DFT results

Within r2SCAN, N10Si2Ta7 [P6_3/mmc] is found to have a density of 11.88 g/cm3, an energy above the convex hull of competing phases of 51 meV per atom, an E_coh of 7.23 eV per atom and a density of states at the Fermi energy of 0.18 per eV per atom.
FeO6SnTi [P2_1] was studied in r²SCAN+U+rVV10, where its net spin moment equals 0.06 μB/atom.
CuSiO3 [Pmma] was studied in r²SCAN+U+rVV10, where its net spin moment equals 0.00 μB/atom.
Cu2Mn3Te4 [I-42m] was studied in HSE06, where its calculated smallest direct gap equals 1.92 eV and its calculated energy gap including spin-orbit interaction equals 1.79 eV.